chalcopyrite zinc silicon arsenide (1.5 GPa) was studied in DFT (PBEsol) (remark: doubtful), where its static permittivity equals 14.2.
cadmium hafnate in No. 148 was studied in DFT (PBEsol), where its static permittivity equals 16.4.